DFT results

monoclinic SnSiO4 [#4] by rigid-ion Morse (force field) (remark: doubtful: it relaxed to a cell whose proportions differ from the given one's by over 8%) → volume per atom 14.5 Å³ per atom
tetragonal SiPdGe [#129] by DFT (PBEsol) → enthalpy of formation -0.01 eV per atom
rhombohedral bismuth iron oxide [#161], at 3 GPa by hybrid DFT (HSE06) → net spin moment 0.00 μ_B/atom [experiment: BiFeO3 (perovskite): saturation moment per atom 0.01 μB (in a saturating field, 5 K, weak ferromagnetism of canted antiferromagnet, epitaxial film, SQUID magnetometry)]
rhombohedral Be3MgS2Te2 [#160] by DFT (PBE) (remark: doubtful) → effective mass of electrons 0.42 m₀
Co2RuSi6 [P-3m1] by DFT (PBEsol) → electronic density of states near the Fermi level (within about 0.2 eV) 0.356 states/eV per atom
cubic SrZrO3 [Pm-3m] by PBEsol0 → theoretical minimum direct energy gap 5.936 eV
hexagonal Sc2In [#194], at the lattice parameters of Y2In by DFT (PBEsol) → electronic density of states near the Fermi level (within about 0.2 eV) 1.477 states/eV per atom
trigonal RhCuSbAs [#156] by PET-OMat-S (machine-learned potential) → bulk elastic modulus 102 GPa
tetragonal Sr2MnFeO6 [#123], shear strain of +2.25% between the [110] and [001] directions by DFT (PBE) → net spin moment 0.67 μ_B/atom
hexagonal Cu4MgPb [#187], at 10 GPa by DFT (PBEsol) → electronic density of states near the Fermi level (within about 0.2 eV) 0.170 states/eV per atom
TiNiSi [F-43m] by DFT (PBEsol) → lowest optical phonon frequency at Γ (imaginary shown as negative) 304.1 1/cm
PdPtCo2O4 [C2/m], +2% biaxial strain in the (010) plane, other dimensions held by DFT (LDA) (remark: doubtful) → elastic strain energy 15.32 meV atom⁻¹